compound  space group  system  theory  remark  G_bal/G_bal,clean along the same crystal direction
Ir  Fm-3m  free-standing 0.68 nm thick (110) film, 5 atomic layers, with 9.5 O atoms/nm² adsorbed in an ordered layer on the top face, 300 K, current along [1-10]  DFT-r2SCAN  not checked against measurements; for the clean film: magnetic here, unlike the bulk, perhaps spuriously; for the clean film: functionals differ widely on its moments  0.794
titanium disilicide (TiSi2)  Fddd, orthorhombic  freestanding 1.07 nm (001) film, short axis a, long axis c, 5 layers of atoms, ordered H adsorption on the top surface only, areal density 5.1 at./nm², temperature 300 K, transport direction [1-10]  DFT-r2SCAN  not checked against measurements; for the clean film: magnetic here, unlike the bulk, perhaps spuriously; for the clean film: functionals differ widely on its moments  0.925
nickel disilicide (NiSi2)  Fm-3m, cubic  freestanding 0.62 nm (111) film, 6-atomic-layer slab, both surfaces Si-terminated, unrelaxed spacing of 0.78 Å to the subsurface Ni layer, ordered N adlayer (8 atoms/nm²) on the top surface, T = 300 K, transport along [1-21]  DFT-r2SCAN  not checked against measurements; the adsorbed layer is unstable against desorbing as molecules; for the clean film: a slightly lower magnetic state may exist  0.864